| Compound | Symmetry | Case | Method | Remark | Result |
|---|---|---|---|---|---|
| InGaZnO4 in the amorphous state | - | O atom (bonded to 1 Ga and 3 Zn; 3.92 Å from the defect) at interstitial H (charge -1; as H on metal; nearest metals Zn at 1.7 Å, Zn at 1.8 Å, Ga at 3.0 Å, Ga at 3.0 Å and Zn at 3.2 Å) | r2SCAN | such values missed their lab check; a learned potential made the glass; usually not the lowest form at this charge | nuclear quadrupole coupling constant C_Q of ¹⁷O 3.07 MHz; ηQ 0.57 |
| zb-GaN:B with B on 6.25% of cation sites | - | zero pressure, one Ga45B3N48 SQS | LDA | not checked against measurements | relative energy (wurtzite phase = 0) 9.7 meV per formula unit |
| α-quartz SiO2 | P3221 | C on Si's site, net spin 1 μB at charge +1 and 0 μB at charge 0 | DD-r2SCAN | such values missed their lab check | Eem for electron capture at q = +1 (vertical, if radiative) 4.83 eV; Franck-Condon photoionization energy for electron release from charge 0 10.46 eV; Eem for hole capture at q = 0 (vertical, if radiative) 0.12 eV; E_opt (vertical), hole photoionization to the valence band from charge +1 5.75 eV |
| reaction Ru(Cp)* + H* → Ru* + CpH* on Ru(0001) | - | - | rev-vdW-DF2 | this method missed its lab check; the saddle is only one stage's, and another may be higher; DFT didn't follow the whole path | barrier height from the separately adsorbed reactants 1.61 eV |
| reaction Ir(Cp)* + H* → Ir* + CpH* on Ir(111) | - | - | harmonic transition-state theory on r2SCAN+rVV10//rev-vdW-DF2 | the same calculation in rev-vdW-DF2 missed its lab check on barriers; the saddle is only one stage's, and another may be higher; DFT didn't follow the whole path | log10 of the forward rate coefficient in s⁻¹ per surface site at 200 °C, for unit coverages of the reactants -17.2; log10 of the forward rate coefficient in s⁻¹ per surface site at 300 °C, for unit coverages of the reactants -12.1; log10 of the forward rate coefficient in s⁻¹ per surface site at 400 °C, for unit coverages of the reactants -8.6; 300 °C reverse rate constant per site at unit coverages, log10(k/s⁻¹) -0.2 |
| dimerized Si(100)-(2×1), θ(H) = 1 ML, one H on every dimer atom | - | reaction Si-H* + B2H6 → Si-B2H5* + H2 (ligand exchange on a hydrogen-ended surface), surface supercell of 1.18 nm² | ωB97M-V//r2SCAN+rVV10 with a CCSD(T) cluster correction | not checked against measurements; other bonds change too | reaction energy from separated reactants to separated products -0.01 eV; reaction energy ΔE, separated reactants → adsorbed products (before desorption) -0.07 eV; ΔE_des of the gaseous product 0.05 eV |
| β-N4Si3 | - | Ti substituting for Si neighboring a N vacancy, defect charge +1, at the N position coordinated by 3 silicon atoms at 1.73 Å | r2SCAN | such values missed their lab check | N 1s EB(defective) − EB(pristine) in the initial-state picture for an atom 3.6 Å from the defect centre 0.67 eV |
| amorphous In-Ga-Zn oxide (In:Ga:Zn = 4:1:1) | - | O atom (bonded to 1 In, 1 Ga and 2 Zn; 3.36 Å from the defect) at an O vacancy (charge +2; the missing O was bonded to 3 In and 1 Zn; nearest metals In at 2.4 Å, In at 2.4 Å, In at 2.5 Å, Zn at 2.5 Å and Zn at 3.2 Å) | r2SCAN | such values missed their lab check; a learned potential made the glass | nuclear quadrupole coupling constant C_Q of ¹⁷O 2.12 MHz; ηQ 0.47 |
| 6-cation-layer α-Al2O3(11-20) slab (corundum, R-3c) in vacuum | - | hkl for a 4.8 × 4.8 × 13.0 Å cell, ε_biax = -2%, bare | r2SCAN+rVV10 | not checked against measurements | σ11 for bulk material strained to match the film (axis 1 along the 5.01 Å in-plane cell edge, tension positive) -12.47 GPa; yy component of the bulk stress tensor at equal strain (x along the 5.01 Å cell vector, z along the film normal, positive for tension) -11.47 GPa; magnitude of σxy in the identically strained bulk (x along the 5.01 Å cell edge, y in-plane) 0.18 GPa; surface stress fxx (x along the 5.01 Å cell edge, tensile > 0) 4.24 N/m; diagonal component of the surface stress tensor perpendicular to the 5.01 Å lattice vector (tension taken as positive) 7.73 N/m; shear surface stress along the 5.01 Å cell edge (absolute value) 0.66 N/m |
| amorphous Ta2O5 with 4.7 OH per nm² | - | inhibitor layer of bis(dimethylamino)dimethylsilane (bound by SiMe2(NMe2)2 + H* → SiC4H12N* + C2H7N), 1.27 nm² cell | optB88-vdW//r2SCAN+rVV10 | r2SCAN+rVV10 missed its lab check on layers' densities and losses; one patch of a glass that a learned potential made; the slab has a lower form | θ_sat, until sites run out or further molecules gain over 1.0 eV less than the first 3.1 molecules per nm² |
| In-Ga-Zn oxide (amorphous, 1:2:1 metal atomic ratio) | - | Zn atom (bonded to 4 O; 3.98 Å from the defect) at an O vacancy (charge +2; the missing O was bonded to 3 Ga; nearest metals Ga at 2.5 Å, Ga at 2.6 Å, Ga at 2.8 Å, Zn at 3.5 Å and Ga at 3.6 Å) | r2SCAN | not checked against measurements; a learned potential made the glass; includes a lasting rearrangement of the glass; without the cell's charged background, about 0.2 eV higher per unit of positive charge; with the core hole its sign may differ | Zn 1s BE shift (initial state only) vs. mean Zn BE of the defect-free film 0.06 eV; initial-state Zn 1s core-level binding energy shift relative to the same atom in the defect-free structure 0.01 eV |
| slab model of the monoclinic HfO2 (111) surface (P21/c, free-standing, 5 cation layers) | - | 1 O per face in a 49 Å² surface unit cell, each replaced with 2 Cl | one-shot HSE06 on r2SCAN+rVV10 orbitals and geometries | not checked against measurements | surface energy σ (mean of both faces, relative to the crystal and free HCl and H2O at 0 K) 0.9 J m⁻²; E_form referenced to monoclinic P21/c bulk and free molecular HCl and H2O at 0 K 271.8 meV per cation; energy of the exchange reaction between the bare film and HCl, evolving H2O, per O replaced by 2 Cl (negative if exothermic) -1.380 eV; change in ionization potential relative to the bare film (from the bulk VBM, averaged over both surfaces) 0.99 eV |